Calculated properties

compound & space group & case & method & remark & result & experiment \\
\hline
tetragonal Pd8Pt4TiZr3 & I4/mmm & - & HSE06 & - & volume 15.7 Å³ per atom & - \\
layered perovskite F4K2Zn & - & (001)-oriented surface, thickness t = 13.0 Å & r2SCAN+D3(BJ) & - & surface energy 0.33 J/m² & - \\
Bi4V2O11 & P-1 & Mo substituting for V, 1 in 4 & HISS & - & computed gap between filled and empty levels 2.109 eV; net spin moment of the cell 1 μB & - \\
HfCu2Si2 & I4/mmm & - & PBEsol & - & density of states within about 0.4 eV of the Fermi level 0.273 states/eV per atom & - \\
rhombohedral Ga4MgO8Zn & R3m & - & evGW0@r2SCAN & - & computed widest gap near the Fermi level 4.726 eV; computed gap between filled and empty levels 4.726 eV & Zn0.5Mg0.5Ga2O4 (alloy, spinel, Fd-3m): optical gap 4.75 eV (single crystal, pseudo-direct, optical absorption) \\
monoclinic La2LiO6Re & P21/c & neutral Re vacancy defect, 40-atom simulation cell & HSEsol & - & computed widest gap near the Fermi level 2.067 eV; computed gap between filled and empty levels 0.223 eV; net spin moment of the cell 1 μB; largest spin moment on one atom 0.448 μB & - \\
cubic Ni2SnZr & Fm-3m & (110)-oriented surface, thickness t = 11.0 Å & LDA & - & work function 4.31 eV & - \\
tetragonal Cu2PtRh & P4/mmm & - & HSE12s & - & density of states within about 0.4 eV of the Fermi level 0.797 states/eV per atom & - \\
monoclinic AlGa3In2Sb6 & Pm & neutral Ga vacancy defect (site 2 of 3), 24-atom cell, μ_i = μ_i(pure element) & AM05 & doubtful: it includes the strain energy of another functional's geometry & formation energy 2.15 eV & - \\
triclinic Sb3ScSe6 & P1 & - & SCAN+rVV10 & - & computed widest gap near the Fermi level 0.432 eV; computed gap between filled and empty levels 0.432 eV & - \\
monoclinic BiMoTi4 & C2/m & (110)-oriented surface, thickness t = 12.9 Å & r2SCAN+SOC & - & work function 3.89 eV & - \\
rhombohedral CuIr2MgSc4 & R-3m & neutral Ir vacancy defect, 32-atom cell, μ_i = μ_i(pure element) & PBEsol & - & formation energy 3.15 eV & - \\
monoclinic Al4CaMg8 & C2/m & neutral Mg interstitial, 26-atom simulation cell & HSE06 & - & density of states within about 0.4 eV of the Fermi level 0.336 states/eV per atom & - \\
monoclinic Ru2Si4Zr3 & C2/m & - & HSE06 & - & density of states within about 0.4 eV of the Fermi level 0.374 states/eV per atom & - \\
tetragonal O5Rb4Rh & I4 & - & HSE06 & - & computed widest gap near the Fermi level 1.975 eV; computed gap between filled and empty levels 1.975 eV; largest spin moment on one atom 1.300 μB & - \\
Hf3S10Ti2 & - & Se-for-S substitution (site 3 of 5) in a sheet, 1 out of 20 & HISS & - & ionization energy 7.09 eV & - \\
cubic Al2Np & Fd-3m & neutral Np vacancy defect, 24-atom supercell, Np-rich conditions & PBEsol & - & formation energy 1.32 eV & - \\
orthorhombic Co7Fe3Pd2 & Pmmm & neutral interstitial H, 36-atom simulation cell & PBEsol & - & density of states within about 0.4 eV of the Fermi level 0.954 states/eV per atom; spin polarisation near the Fermi level -50.59 %; net spin moment of the cell 60.21 μB & - \\
Ta3W13 & Amm2 & - & r2SCAN & - & density of states within about 0.4 eV of the Fermi level 0.365 states/eV per atom & - \\
monoclinic Ag2Br4Pb & C2/m & (110)-oriented surface, thickness t = 8.5 Å & HSE06 & - & computed smallest direct gap 3.873 eV & - \\
hexagonal Co2Pd & P-62m & (10-10)-oriented surface, thickness t = 3.9 Å & PBEsol & - & computed band gap 0.00 eV & - \\
hexagonal GeSi2Ta3Ti3 & P-62m & - & HSE06 & - & elastic Debye temperature 426.4 K & - \\
cubic Cu5Sc & F-43m & - & PBEsol & - & bulk modulus 140 GPa & - \\
tetragonal P2SbSr4 & I-42d & neutral P antisite on the Sb site, 28-atom cell, μ_i = μ_i(pure element) & HSE06 & doubtful: it includes the strain energy of another functional's geometry & formation energy -0.11 eV & - \\
trigonal CNP2Ti4 & P-3m1 & As-for-P substitution, 1 out of 8 & HSE12s & - & density of states within about 0.4 eV of the Fermi level 0.327 states/eV per atom & - \\
tetragonal CaNO2Ta & I4/mcm & - & HSE06 & - & lattice constant a 5.464 Å; lattice constant c 8.132 Å; density 7.306 g/cm³; mean distance to the nearest neighbour 2.103 Å; mean distance from Ca to its 8 nearest neighbours 2.596 Å & - \\
orthorhombic Co2Ge2Ru4Si & Amm2 & - & PBEsol+DMFT & - & largest lasting moment of a d shell in the paramagnet 1.134 μB; largest instantaneous moment of a d shell 1.723 μB; mass enhancement of the quasiparticles 2.167 & - \\
tetragonal As3BGa2 & I-4m2 & neutral As antisite on the B site, 54-atom cell, μ_i = μ_i(pure element) & LDA & doubtful: it includes the strain energy of another functional's geometry & formation energy -0.15 eV & - \\
tetragonal O4SnZr & I-4m2 & (100)-oriented surface, thickness t = 5.9 Å & LDA & - & electron affinity 4.13 eV & - \\
YSeS & P1 & - & MS0 & - & energy of mixing from YS2 and YSe2 in the C2/m structure 24.74 meV/atom & - \\
Mg2Ag3In & P-3m1 & (10-10) surface, 8.1 Å film & HSE06 & doubtful & density of states within about 0.2 eV of the Fermi level 0.261 states/eV per atom & - \\
monoclinic AuSe5Y6 & C2/m & - & LDA & - & density of states within about 0.4 eV of the Fermi level 0.403 states/eV per atom & - \\